{"formula": "double perovskite NaNd2IrO6", "case": "at 600 K", "xc": "DFT-r2SCAN", "50% thermal conductivity accumulation frequency [cm⁻¹]": 50, "90% thermal conductivity accumulation frequency [cm⁻¹]": 227}